DFT results

* AgAsTeO6 (P312): HSE06 hybrid DFT computed energy band gap 2.12 eV
* ErSF (No. 129): the study of doping limits (r2SCAN+rVV10, against HSE06's band edges) n-type dopability limit below the conduction-band minimum (CBM) -1.31 eV, VBM-referenced Fermi energy at the hole-doping limit -0.07 eV, larger of the n-type and p-type doping limits -0.07 eV
* cubic dititanium carbide, (111)-oriented surface: r2SCAN meta-GGA work function Φ 4.59 eV
* Co2FeAl (No. 225), (110)-oriented surface: RPBE work function Φ 4.58 eV
* Bi3ScO6 (R-3): G0W0 from r2SCAN (with r2SCAN's spin-orbit coupling added) computed Eg,dir − Eg (G0W0+SOC) 0.13 eV
* SnTeS (P21/c): r2SCAN+rVV10 ρ_calc 4.65 g cm⁻³, energy relative to competing phases 112 meV/atom, cohesive energy Ec 3.26 eV atom⁻¹
* BiScO4 (No. 13): a symmetry test for polarity (on r2SCAN's structure) intrinsic coercive electric field Ec 0 MV/cm
* AgCd2AlSe4 (No. 121): r2SCAN+rVV10 computed min. direct gap 1.29 eV
* CuZr4Se8 (No. 216): r2SCAN meta-GGA E_form -1.43 eV atom⁻¹
* K8Li8Pb7SiF48 (No. 149): PBE0 computed energy band gap 6.54 eV
* Cu7Ga (No. 225), hydrogen at an interstitial site: r2SCAN meta-GGA single-atom hydrogen binding energy in the host -0.48 eV, lattice volume expansion due to a single hydrogen interstitial 3.1 Å^3, H-induced change in net cell magnetic moment (one atom added) 0.00 μB
* ZnHfN2 (No. 156): DD-r2SCANH with spin-orbit coupling computed energy band gap 3.50 eV
* Ni2GaO4 (No. 227), (100)-oriented surface: r2SCAN meta-GGA (remark: on the NiO2 side of (100), with the saddle 0.23 eV below the gas) r²SCAN barrier height Eb for dissociative chemisorption of gaseous NH3 0.00 eV
* InV3O9 (No. 15): r2SCAN meta-GGA lowest antisite pair formation energy 2.57 eV
* ScMoN2 (No. 194): r2SCAN meta-GGA total magnetic moment per atom 0.00 μB per atom
* La3Pt2Cu (No. 62): r2SCAN meta-GGA mean atomic volume 25.7 Å^3/atom